Computed values

| compound | space group | case | method | remark | lowest eigenvalue of the elastic dipole tensor in charge state -1, with the Fermi level at the VBM (positive for lattice expansion) [eV] | intermediate principal component of the defect elastic dipole in charge state -1, Fermi energy at the valence-band maximum, positive for a defect that expands the host [eV] | largest principal value of the elastic dipole tensor in charge state -1 with the Fermi level at the VBM (positive for lattice expansion) [eV] |
|---|---|---|---|---|---|---|---|
| monoclinic HfO₂ | P2₁/c, #14 | Ti on the Hf site, ground-state configuration in each charge state | HSEsol | the supercell may bias an open shell's anisotropy; not checked against measurements | -5.4 | -2.3 | 2.0 |